According to r2SCAN meta-GGA, an O atom (bonded to 2 In, 1 Ga and 1 Zn; 3.49 Å from the defect) at an O vacancy holding two H (charge +2; as one H on metal and a hydroxyl; the missing O was bonded to 3 In; nearest metals In at 1.8 Å, In at 2.5 Å, In at 2.7 Å, Zn at 3.3 Å and In at 3.5 Å) in amorphous In-Ga-Zn oxide (In:Ga:Zn = 3:1:1) (remark: such values missed their lab check; a learned potential made the glass; the sign means little, as η is near 1) has an oxygen-17 quadrupolar coupling C_Q of 2.43 MHz and an electric field gradient asymmetry parameter of 0.90.